First-principles data

## eta-AuSn4 [Ccce], +3.6% uniaxial strain along [100]
revTPSS results
density of states within about 0.2 eV of the Fermi level: 0.482 states/eV per atom

## Rb2Cu2STe [Amm2], +1.5% uniaxial strain along [010]
DD-RSH-CAM results
calculated band gap: 3.5 eV

## TiO2 [I41/amd]
LDA results
energy relative to the P63/mmc structure: 0.32 meV/atom

## hexagonal LaZnAl [P6$_3$mc, no. 186], [11$\bar{2}$0]–[1$\bar{1}$00] shear strain: +1.12%
PBEsol results
calculated band gap: 0.0 eV

## tetragonal BaSb$_4$O$_6$ [P4/mmm, no. 123]
PBEsol results
energy of formation: -1.4 eV/atom

## orthorhombic WIr$_5$ [Amm2, no. 38], (100) in-plane biaxial strain of +2.4%, no out-of-plane cell relaxation
OFR2 results
density of states within about 0.2 eV of the Fermi level: 0.849 states/eV per atom

## CdZn7Se8 [P3m1]
PBEsol results
volume: 23 Å³/atom

## trigonal Ga$_4$Al$_4$P$_5$As$_3$ [P3m1, no. 156]
PET-OMat-S (machine-learned potential) results
lowest optical phonon at the zone centre (negative if imaginary): 36.69 cm⁻¹

## trigonal Zr$_3$S$_2$Se$_2$Te$_2$ [P$\bar{3}$m1, no. 164], biaxial ε$_∥$ = -1%, (0001) plane
BEEF-vdW results
density of states within about 0.2 eV of the Fermi level: 0.246 states/eV per atom
energy relative to the unstrained cell: 2.038 meV/atom
mean in-plane stress, positive in tension: -1.143 GPa

## CoFeAs [F-43m]
WC results
net moment: 0.4 μB/atom

## monoclinic ZnWO$_4$ [P2/c, no. 13], at 10 GPa
HSE06 results
longest distance from Zn to its first shell of neighbours: 2.150 Å
change in volume: -5.419 %

## triclinic C$_{28}$H$_{30}$O$_2$S$_2$ [P$\bar{1}$, no. 2]
rVV10 results
calculated smallest direct gap: 0.743 eV

## rhombohedral Ca$_4$N$_2$HCl [R$\bar{3}$m, no. 166]
HSE06 results
calculated band gap: 3.2 eV

## monoclinic MgNiPt$_3$S$_5$O$_3$ [Cm, no. 8]
PET-OMat-S (machine-learned potential) results
shear modulus (Hill average): 32.48 GPa
Young's modulus (Hill average): 83.02 GPa
Poisson's ratio (Hill average): 0.278
longitudinal speed of sound in a polycrystal: 4.055 km/s
transverse speed of sound in a polycrystal: 2.248 km/s
elastic Debye temperature: 287.6 K

## VGeO4 [Pmmm]
HSE06 results
remark: doubtful: it includes the strain energy of another functional's geometry
energy relative to the I41md order: 29.07 meV/atom

## rhombohedral Cu$_6$Ge [R$\bar{3}$m, no. 166]
AM05 results
remark: doubtful: it includes the strain energy of another functional's geometry
energy of formation: 0.0 eV/atom

## triclinic Os$_2$Sb$_2$TeS [P$\bar{1}$, no. 2], uniaxial [010] strain of -3.6%, laterally clamped
PBEsol results
hole mass (harmonic mean over directions): 0.645 m_e
energy relative to the unstrained cell: 22.18 meV/atom
uniaxial stress, positive in tension: -9.999 GPa

## triclinic CuCrCl$_3$Br [P1, no. 1]
HSE06 results
remark: not the ground state
largest spin moment on one atom: 2.801 μB

## monoclinic NbW$_2$AgAl$_5$ [C2, no. 5], biaxial ε$_∥$ = -0.5%, (100) plane
r2SCAN results
calculated band gap: 0.0 eV

## orthorhombic C$_{13}$H$_6$F$_4$O$_4$Te [P2$_1$2$_1$2$_1$, no. 19]
HSE06+D3(BJ) results
calculated band gap: 3.3 eV

## cubic TaCoCu$_4$ [F$\bar{4}$3m, no. 216]
r2SCAN results
volume: 12 Å³/atom

## monoclinic Ag$_2$Cr$_2$SnS$_6$ [C2/m, no. 12], ordered, space group C2/m, 67% unlike pairs
HSE06 results
calculated band gap: 1.9 eV

## tetragonal MgHg$_2$ZnTe$_4$ [P$\bar{4}$m2, no. 115]
PBEsol results
bulk modulus: 42 GPa

## orthorhombic Fe$_2$BC$_3$ [Fmm2, no. 42]
LDA results
net moment: 0.6 μB/atom